the reaction N2H4* → NH2NH* + H* on Ru(10-15) precovered with 0.6 cymene per nm², 1.69 nm² cell, cymene: p-cymene; harmonic transition-state theory on rev-vdW-DF2 (remark: this method missed its lab check on clean surfaces' barriers; the search may have missed a lower arrangement of the layer); log10 of the forward rate constant in s⁻¹ (200 °C): 8.7; log10 of the forward rate constant in s⁻¹ (300 °C): 9.5; log10 of the forward rate constant in s⁻¹ (400 °C): 10.1; log10 of the backward rate constant in s⁻¹ (300 °C, per site at unit coverages): 5.0
an Al vacancy near the interface of SiO2 on the polar faces of Al0.25Ga0.75N, 5.8 Å into the Al0.25Ga0.75N from interface 1, the metal face, (0001), of Al0.25Ga0.75N against SiO2, at a site bonded to 4 N, Fermi level at the VBM of Al0.25Ga0.75N, against fcc Al; r²SCAN (remark: one site in one model; not converged with the cell's size; an unsure charge correction; not checked against measurements); formation energy (charge -3): 13.65 eV
gas-phase dissociation BMe2(acac)⁺ → BMe2 + acac⁺ (rearranged), acac: acetylacetonato; ωB97M-V//ωB97X-D3(BJ) (remark: not checked against measurements); dissociation energy at 0 K: 5.93 eV
stepped Ta(110) surface with a single Mg adatom at a close-packed step; GGA-PBEsol (remark: the same calculation in r2SCAN+rVV10 missed its lab check on metal adatoms); adsorption energy at the step's foot, from the free atom (negative if bound): -2.558 eV
diamond cubic Si (Fd-3m), interstitial F next to interstitial O, net spin 0 μB at charge +1 and 1 μB at charge 0; HSE (remark: one charge is never the lowest (negative U); such values missed their lab check); relaxation energy (charge +1, from the geometry of charge 0): 0.54 eV; Huang Rhys factor (charge +1, from the geometry of charge 0): 14; effective phonon energy (charge +1, along the +1/0 configuration coordinate): 40 meV; effective phonon energy (charge 0, along the +1/0 configuration coordinate): 20 meV; emission width at 0 K (hole capture at charge 0): 0.20 eV
N on Si's site with added H near the SiO2/Si(001) interface, model 2, d_int = 0.8 Å (in a-SiO2, from interface #1); r²SCAN (remark: one site in one model; includes a wider rearrangement of the stack; its depth differs with its charge; not checked against measurements); binding energy (positive if bound) relative to a free H atom (charge 0 before and after): 4.86 eV; binding energy (positive if bound) relative to a free H atom (Fermi level at the CBM of Si): 4.04 eV
monoclinic ZrO2 (P21/c), Mg on Zr's site, net spin 1 μB at charge +1 and 0 μB at charge 0; HISS (remark: the same atoms are lower as another defect; the carrier changes its orbital on the way; such barriers missed their lab check, and real ones can be far lower); classical capture barrier from the configuration-coordinate curves (electron capture at charge +1): 1.74 eV; Marcus capture barrier (electron capture at charge +1): 1.84 eV
single Sc atom on freestanding 1H-MoTe2 monolayer with an Te divacancy formed by removing the top and bottom Te atoms of one column, adsorption configuration, supercell of 61 atoms excluding the adatom; r2SCAN+rVV10; highest filled level relative to the vacuum (on the atom's side): -4.59 eV; lowest empty level relative to the vacuum (on the atom's side): -3.91 eV
MoP (P-6m2), WC-type, (0001)[2-1-10] shear, other stress components relaxed; r²SCAN; strain normal to the plane (at 21% shear strain): 2.2 %
near-interface N_O in an a-Al2O3/a-InGaZn4O7 stack, z = 0.0 Å into a-Al2O3 (z = 0 at interface 1), bonding neighbors: 2 Al, 2 Zn; TASK (remark: one site in one model; shallow levels aren't counted; includes a wider rearrangement of the stack); stable charge with the Fermi level at the VBM of amorphous InGaZn4O7: 2 e; stable charge with the Fermi level at the CBM of amorphous InGaZn4O7: -1 e
the gas-phase protolysis Ta(CH3)(NH2)2Cl2 + NH3 → Ta(NH2)3Cl2 + CH4; ωB97M-V//ωB97X-D3(BJ) (remark: this method missed its lab check on transition metals' reaction enthalpies); reaction enthalpy at 298 K: -103.6 kJ/mol; Gibbs energy of reaction at 100 °C and 1 bar: -94.3 kJ/mol; Gibbs energy of reaction at 200 °C and 1 bar: -92.1 kJ/mol; Gibbs energy of reaction at 300 °C and 1 bar: -89.9 kJ/mol; Gibbs energy of reaction at 400 °C and 1 bar: -87.8 kJ/mol
shorted MIM capacitor with a wurtzite Al0.67Sc0.33N(0001) dielectric and Pt(111) electrodes, N = 8 cation planes, ordered alloy, minority cation in zigzag chains, fcc Pt strained to the film, abrupt monodomain model, Al monolayer substituted for the interfacial electrode plane at the top, polarization directed toward the bottom interface; LDA on r2SCAN+rVV10 geometries (remark: not checked against measurements; an electrode reconstructed); out-of-plane electric field in the film (negative if it opposes the polarization): 0.3 MV/cm